Simulation summary

## OH adsorbed on Si(100)-(2×1), with one OH and one H on each dimer, and every OH on the same side of the row, molecular adsorption, coverage 0.85 nm⁻²
r2SCAN+rVV10 results
remark: at best metastable, as a reacted form is lower in r2SCAN+rVV10; a bond of the surface opens
vacuum level shift on adsorption: -0.04 eV
magnitude of the adsorbate's Hirshfeld spin moment: 0.04 μB